DFT results

According to PET-OMAD-S (machine-learned potential), Ba$_4$Zn (I4/m) (remark: without LO-TO splitting) has a highest-frequency Γ mode without LO–TO splitting of 99 cm^-1.